{"compound": "MgZnSe₂", "space_group": "P4̄m2, #115", "system": "Zn-site Sb (Sb_Zn), an ordered alloy", "method": "DD-RSH-CAM", "distance from the Sb atom to its nearest neighbour, Se (charge 0) [Å]": 2.71, "displacement of the Sb atom from the lattice site (charge 0) [Å]": 0.80, "distance from the Sb atom to its nearest neighbour, Se (charge -1) [Å]": 2.75, "displacement of the Sb atom from the lattice site (charge -1) [Å]": 0.93}